Simulation summary

According to revPBE, δ-hafnium(III) nitride (-2.4% biaxial strain parallel to (001), zero out-of-plane strain) has a N(E) within ~0.2 eV of E$_{F}$ of 0.301 states/eV per atom, an average v$_{F}$ of 10.85 10⁵ m/s, an energy relative to the unstrained structure of 30.41 meV atom⁻¹ and a mean in-plane stress (negative in compression) of -18.35 GPa.

At the DFT (LDA) level, ordered Sn$_{0.625}$Si$_{0.375}$ in P1, No. 1 (-2.4% biaxial strain parallel to (001), zero out-of-plane strain) shows a N(E) within ~0.2 eV of E$_{F}$ of 0.140 states/eV per atom, an energy relative to the unstrained structure of 11.80 meV atom⁻¹ and a mean in-plane stress (negative in compression) of -2.766 GPa.

At the DFT (LDA) level, LaAg$_{2}$ in P6/mmm, No. 191 shows a N(E) within ~0.2 eV of E$_{F}$ of 0.884 states/eV per atom and an average v$_{F}$ of 4.065 10⁵ m/s.

At the DFT-PBEsol level, Zr2NiZnAl2 in C2/m (-3% biaxial strain in the (001) plane, other dimensions held) shows a N(E) within ~0.2 eV of E$_{F}$ of 0.675 states/eV per atom, an energy relative to the unstrained structure of 29.54 meV atom⁻¹ and a mean in-plane stress (negative in compression) of -10.16 GPa.

At the PBE+D3(BJ) level, TaWS$_{2}$Se$_{2}$ in P3m1, No. 156 (-1.5% equibiaxial strain in (0001)) shows a N(E) within ~0.2 eV of E$_{F}$ of 0.434 states/eV per atom, an energy relative to the unstrained structure of 7.227 meV atom⁻¹ and a mean in-plane stress (negative in compression) of -3.947 GPa.

According to DFT-PBE, RuNbO$_{4}$ in Cmmm, No. 65 has a N(E) within ~0.2 eV of E$_{F}$ of 0.731 states/eV per atom.

According to DFT-PBE, Sr$_{2}$TiTaO$_{6}$ in I4/m, No. 87 (remark: doubtful) has a N(E) within ~0.2 eV of E$_{F}$ of 0.227 states/eV per atom.

According to DFT-PBEsol, YLaCo2Si2 in P4mm (at 6 GPa) has a N(E) within ~0.2 eV of E$_{F}$ of 0.762 states/eV per atom.

According to DFT-PBE, anti-ThCr2Si2-type Gd$_{2}$BiO$_{2}$ has a N(E) within ~0.2 eV of E$_{F}$ of 0.140 states/eV per atom, a spin polarisation in the vicinity of the Fermi level of -10.50 % and a highest spin magnetic moment among all atomic sites of 6.875 μB.

According to DFT (LDA), CoNiTe$_{2}$ in P-3m1, No. 164 (-1% [0001] uniaxial strain) has a N(E) within ~0.2 eV of E$_{F}$ of 0.785 states/eV per atom and an average v$_{F}$ of 3.391 10⁵ m/s.

According to DFT-PBEsol, Hf2V2Si3Ge in Pm (on the lattice of Hf2Ti2Si3Ge) has a N(E) within ~0.2 eV of E$_{F}$ of 0.722 states/eV per atom.

According to DFT (LDA), Sc$_{3}$W$_{3}$Bi$_{2}$ in Amm2, No. 38 (at 2 gigapascals) has a N(E) within ~0.2 eV of E$_{F}$ of 0.869 states/eV per atom.

According to DFT-PBE, Fe$_{3}$Co in Cmmm, No. 65 (+1.5% [010] uniaxial strain) has a N(E) within ~0.2 eV of E$_{F}$ of 0.700 states/eV per atom, an average v$_{F}$ of 3.601 10⁵ m/s, a spin polarisation in the vicinity of the Fermi level of -20.94 %, a highest spin magnetic moment among all atomic sites of 2.536 μB, an energy relative to the unstrained structure of 1.687 meV atom⁻¹ and an applied uniaxial stress (σ > 0 for tension) of 3.455 GPa.

According to DFT-PBE, RuRhCo$_{8}$ in P3m1, No. 156 has a N(E) within ~0.2 eV of E$_{F}$ of 1.032 states/eV per atom, a spin polarisation in the vicinity of the Fermi level of -37.30 % and a highest spin magnetic moment among all atomic sites of 1.740 μB.

According to revPBE, TiTaC$_{2}$ in R3m, No. 160 has a N(E) within ~0.2 eV of E$_{F}$ of 0.356 states/eV per atom and an average v$_{F}$ of 4.847 10⁵ m/s.

According to LAK, Hf$_{2}$Ti$_{2}$VN$_{5}$ in C2/m, No. 12 has a N(E) within ~0.2 eV of E$_{F}$ of 0.333 states/eV per atom.

At the PBE+SOC level, Ta3NbRu4 in I4/mmm shows a N(E) within ~0.2 eV of E$_{F}$ of 0.896 states/eV per atom.

At the DFT-PBEsol level, Pb$_{3}$Si$_{5}$ in Amm2, No. 38 (lattice parameters set to Sn$_{3}$Si$_{5}$ values) shows a N(E) within ~0.2 eV of E$_{F}$ of 0.209 states/eV per atom.

According to DFT (LDA), GeSiCSn in Cm (+1.5% biaxial strain in the (001) plane) has a N(E) within ~0.2 eV of E$_{F}$ of 0.043 states/eV per atom, an energy relative to the unstrained structure of 4.644 meV atom⁻¹ and a mean in-plane stress (negative in compression) of 2.776 GPa.

According to DFT-PBEsol, FePtPdNi in Pmmm, No. 47 (+1.5% biaxial strain parallel to (010), zero out-of-plane strain) has a N(E) within ~0.2 eV of E$_{F}$ of 0.906 states/eV per atom, an average v$_{F}$ of 3.134 10⁵ m/s, a spin polarisation in the vicinity of the Fermi level of -56.42 %, a highest spin magnetic moment among all atomic sites of 3.158 μB and a mean in-plane stress (negative in compression) of 6.712 GPa.

According to DFT-PBEsol, WNbAl$_{6}$ in C2/m, No. 12 has a N(E) within ~0.2 eV of E$_{F}$ of 0.416 states/eV per atom.

According to SCAN, InGaNAs in R3m, No. 160 has a N(E) within ~0.2 eV of E$_{F}$ of 0.082 states/eV per atom.

According to DFT-PBEsol, BaHg$_{2}$P$_{2}$ in P-3m1, No. 164 has a N(E) within ~0.2 eV of E$_{F}$ of 0.068 states/eV per atom, a Voigt–Reuss–Hill shear modulus of 24.75 GPa, an isotropic Young's modulus in the Voigt–Reuss–Hill (VRH) scheme of 65.51 GPa, a single-crystal elastic constant C11 of 122.4 GPa, a single-crystal elastic constant C12 of 38.11 GPa and a single-crystal elastic constant C13 of 35.44 GPa.

According to DFT-PBEsol, rutile vanadium(IV) oxide has a N(E) within ~0.2 eV of E$_{F}$ of 0.507 states/eV per atom, a spin polarisation in the vicinity of the Fermi level of 82.84 % and a highest spin magnetic moment among all atomic sites of 0.801 μB.

At the PBE+D3(BJ) level, Sc$_{2}$Sb$_{2}$Te$_{3}$ in R-3m, No. 166 shows a N(E) within ~0.2 eV of E$_{F}$ of 0.983 states/eV per atom.

According to DFT-PBEsol, Bi2RuLaO6 in #146 has a N(E) within ~0.2 eV of E$_{F}$ of 0.468 states/eV per atom, a spin polarisation in the vicinity of the Fermi level of -93.54 % and a highest spin magnetic moment among all atomic sites of 0.747 μB.

At the optB88-vdW level, TiNbN$_{2}$ in I4$_{1}$/amd, No. 141 shows a N(E) within ~0.2 eV of E$_{F}$ of 0.502 states/eV per atom and a relative energy E$_{rel}$ (reference: P-6m2 structure) of -68.09 meV atom⁻¹.

At the DFT-PBE level, Hf2MoCN2 in P3m1 ((0001) in-plane biaxial strain of -1%) shows a N(E) within ~0.2 eV of E$_{F}$ of 0.324 states/eV per atom, an energy relative to the unstrained structure of 3.178 meV atom⁻¹ and a mean in-plane stress (negative in compression) of -4.567 GPa.

According to DFT-PBEsol, Ti$_{2}$Ru$_{4}$PtAl$_{3}$ in R3m, No. 160 (-1.5% [0001] uniaxial strain) has a N(E) within ~0.2 eV of E$_{F}$ of 0.338 states/eV per atom.

At the DFT-PBE level, Co$_{3}$NiCu$_{2}$ in Cm, No. 8 (+1% [010] uniaxial strain) shows a N(E) within ~0.2 eV of E$_{F}$ of 1.007 states/eV per atom, a spin polarisation in the vicinity of the Fermi level of -66.70 %, a highest spin magnetic moment among all atomic sites of 1.681 μB, an energy relative to the unstrained structure of 0.609 meV atom⁻¹ and an applied uniaxial stress (σ > 0 for tension) of 1.938 GPa.

According to DFT-PBE, TaNb$_{3}$V$_{2}$C$_{3}$ in Cm, No. 8 ([001]–[010] shear strain: +6.75%) has a N(E) within ~0.2 eV of E$_{F}$ of 0.424 states/eV per atom.

According to LAK, Fe$_{3}$Sn in Fm-3m, No. 225 has a N(E) within ~0.2 eV of E$_{F}$ of 0.814 states/eV per atom, an average v$_{F}$ of 3.419 10⁵ m/s, a spin polarisation in the vicinity of the Fermi level of -64.89 % and a highest spin magnetic moment among all atomic sites of 2.815 μB. Experiment gives Fe3Sn (D0_19, P63/mmc) an ordered moment of 2.27 μB (for Fe, 77 K).